At the DFT-r2SCAN level, Cd_Hf in monoclinic HfO2 in P21/c, no. 14 (q = -2) (remark: such values missed their lab check, which had only other elements; the frozen core may make Hf's shifts 10 to 20% too large) shows a ΔE_B(Hf 4f) w.r.t. perfect bulk (initial-state approx., 1 atom, 3.3 Å from defect center) of -0.57 eV, an initial-state ΔE_B(Hf 4f), defective minus perfect crystal, for a single atom 3.4 Å from the defect centre (lower signed value of 2 site types there) of -0.53 eV, a Hf 4f BE(defective) − BE(pristine), initial state only, 3-atom mean for the higher-valued of 2 kinds of site at 3.4 Å from the defect centre of -0.42 eV, an initial-state ΔE_B(Hf 4f), defective minus perfect crystal, for a single atom 3.5 Å from the defect centre (lower signed value of 2 site types there) of -0.55 eV, an initial-state chemical shift of the hafnium 4f binding energy, referenced to the perfect lattice, for the atom with the higher value of 2 distinct kinds lying 3.5 Å from the centre of the defect of -0.43 eV and a ΔE_B(Hf 4f) w.r.t. perfect bulk (initial-state approx., 1 atom, 3.9 Å from defect center) of -0.58 eV.